Computed values

[r2SCAN] hexagonal TiCrP(10-10) slab [P-62m], Ti-terminated, with P beneath: γ_surf = 2.26 J/m2
[r2SCAN] orthorhombic Sr3CaCu4O8(010) slab [Pmmm], Sr3CaO4-terminated, with Cu4O4 beneath, from the bulk band edges: ionization potential (IP) = 2.80 eV
[DD-RSH-CAM] Cd4SeS3 [Pmn21], Se vacancy (remark: further charges may be stable): (0/2+) level relative to the valence band maximum = 1.70 eV, (0/2+) level's depth below the conduction band minimum = 0.92 eV
[r2SCAN] orthorhombic FeB(111) slab [Cmcm], B-terminated, with Fe beneath: mean of the two principal surface stresses (tension positive) = 4.1 N/m
[r2SCAN+U] CrCl2 [Pnnm], (100) surface, ending in Cl over Cr: Cl surface-atom displacement along the outward normal, referenced to the slab center = -0.02 Å
[r2SCAN+rVV10] tetradymite (Bi2Te2S) [R-3m]: formation energy per atom = -0.34 eV/atom
[r2SCAN with HSE06 band edges] Zn3SeS2 [Cc], Ce on Zn's site, site 4a at 0.02 0.24 0.5 (remark: further charges may be stable): (+/2+) level relative to the valence band maximum = 0.06 eV, (+/2+) level's depth below the conduction band minimum = 2.93 eV
[HSE06] BaSn2S4 [Pnma], (101) surface, ending in half a plane of Sn over 2 S, from the bulk band edges: conduction band minimum below the vacuum level = 3.04 eV
[r2SCAN with HSE06 band edges] orthorhombic BaCl2·H2O [Pnma], Cl monovacancy, Wyckoff position 4c at (0.4, 0.25, 0.38), growth conditions giving the defect its lowest formation energy: defect formation enthalpy with the Fermi energy at midgap = 1.19 eV
[r2SCAN+rVV10] monoclinic NaICl4 [C2/c]: exfoliation energy normalised by in-plane area = 6.7 meV Å⁻², E_exfoliation = 28 meV atom⁻¹, interlayer binding energy without relaxation of the isolated layer = 9.1 meV Å⁻², interlayer binding energy for an energetically more favourable stacking = 7.1 meV Å⁻²
[r2SCAN+rVV10] monoclinic SrSn2Cl6·5H2O [C2/c], small electron polaron: self-trapping energy = 1.37 eV, energy level below the conduction band minimum = 3.14 eV, lattice distortion energy = 1.77 eV
[r2SCAN with HSE06 band edges] Ca3WO6 [R-3], La on Ca's site, in the growth that favours it most (remark: further charges may be stable): formation energy in the +1 charge state with the Fermi level at the valence band maximum = -3.31 eV, formation energy in the 0 charge state with the Fermi level at the valence band maximum = 0.44 eV
[DD-RSH-CAM] orthorhombic Bi2Se3, Se monovacancy, multiplicity 4, Wyckoff letter c, fractional position 0.22, 0.25, 0.3 (remark: further charges may be stable): (0/2+) level relative to the valence band maximum = 1.25 eV, (0/2+) level's depth below the conduction band minimum = 0.22 eV
[HSE06] olivine-type Mg2GeS4, Ge antisite on the S site, Wyckoff position 8d at (0.17, 0.52, 0.25): (-/0) level relative to the valence band maximum = 2.50 eV, (-/0) level's depth below the conduction band minimum = 1.00 eV, (2-/-) level relative to the valence band maximum = 3.31 eV, (2-/-) level's depth below the conduction band minimum = 0.18 eV
[r2SCAN] monoclinic Y3IrGa3(001) slab [C2/m], Ga-terminated, with Ir beneath: mean of the two principal surface stresses (tension positive) = 2.2 N/m
[r2SCAN] sillimanite-type LiZn(SO4)F(101) slab, terminated by O (out of SOF), with 2 O, ZnO, S2O (out of S2O2) and ZnO beneath, from the bulk band edges: ionization potential (IP) = 8.78 eV
[r2SCAN] BaCaGa4O8 [Imm2], (010) surface, ending in Ga2O3 over Ga2O3 and, on the other side, ending in BaCaO2 over Ga2O3: average surface energy = 1.36 J/m2, filled surface-state level above Ev = 0.50 eV, unoccupied surface-state position below the conduction band edge = 0.33 eV, azimuthally averaged mean surface stress (tensile > 0) = -0.3 N/m
[r2SCAN+U] trigonal Sr3MnSi2O8(01-11) slab [P-3m1], terminated by a half-occupied layer of Sr, with O beneath, from the bulk band edges: conduction band minimum below the vacuum level = -0.84 eV
[HSE06] VxTi1−xO2 (x = 0.5) [C2/m], random solid solution: calculated band gap = 2.20 eV
[r2SCAN+rVV10 with HSE06 band edges] tetragonal TmOI [P4/nmm], Tm monovacancy, at the allowed chemical potentials that minimize its formation energy (remark: further charges may be stable): formation energy in the -2 charge state with the Fermi level at the valence band maximum = 8.49 eV, formation energy in the -3 charge state with the Fermi level at the valence band maximum = 9.73 eV
[HSE06] monoclinic SnGeO3(210) slab [P21/c], terminated by 2 O, with Sn2Ge2 beneath, from the bulk band edges: conduction band minimum below the vacuum level = 3.09 eV
[r2SCAN+U] Ca(VxSc1−x)2O4 (x = 0.125) [P21/c], random solid solution: enthalpy of mixing = 5.9 meV atom⁻¹, mixing enthalpy interaction parameter = 0.190 eV per shared site, density ρ = 4.00 g/cm^3, (V − V_Vegard)/V_Vegard = 0.1 %
[r2SCAN+rVV10 with HSE06 band edges] monoclinic Se2S [C2], O atom occupying a S lattice site: ZPL position for hole capture by a center of charge -1 = 1.57 eV, structural relaxation energy after a defect of charge -1 captures a hole = 0.75 eV, ⟨ħω⟩ (h⁺ capture, initial q = -1) = 13 meV, lower limit of the Huang-Rhys parameter for hole capture at q = -1 = 59.3, classical barrier height Eb for nonradiative h⁺ capture at q = -1 = 0.22 eV, emission peak energy for radiative hole capture in charge state -1 = 0.82 eV
[r2SCAN] MgCoBO4 [Pnma]: formation energy per atom = -2.32 eV/atom
[r2SCAN+rVV10] monoclinic C7H8O2S [P21/c]: formation energy per atom = -0.23 eV/atom
[HSE06] LiNbWO6 [P-421m], (110) surface, ending in O over 2 O, from the bulk band edges: conduction band minimum below the vacuum level = 4.60 eV
[r2SCAN] orthorhombic GdLuO3(001) slab [Pnma], terminated by 2 O, with O beneath, from the bulk band edges: ionization potential (IP) = 5.55 eV
[r2SCAN+rVV10 with HSE06 band edges] tetragonal AgGaSiSe4 [I-4], Ga monovacancy, at the allowed chemical potentials that minimize its formation energy (remark: further charges may be stable): defect formation enthalpy with the Fermi energy at midgap = 1.39 eV
[HSE06] Sb2S2.688Se0.312 [Pnma], random solid solution: Eg to the CB edge at the BZ-boundary k-point (0.5, 0, 0) = 2.00 eV, conduction band edge near k = (0.04, 0.28, 0.01) relative to the VBM = 2.06 eV
[r2SCAN+rVV10 with HSE06 band edges] InGa2As3 [Cc], O on As's site, site 4a at 0.36 0.41 0.11: PL band width W(300 K) for hole capture by the -1 state = 0.27 eV
[r2SCAN] monoclinic Ca3Au2Ga4(20-1) slab [C2/m], terminated by a half-occupied layer of Ca, with Au beneath: Ca surface-atom displacement along the outward normal, referenced to the slab center = -0.34 Å
[r2SCAN with HSE06 band edges] C-type Sc2O3, C interstitial (remark: further charges may be stable): 300 K emission peak width (FWHM) for capture of a CBM electron by the +4 charge state = 0.80 eV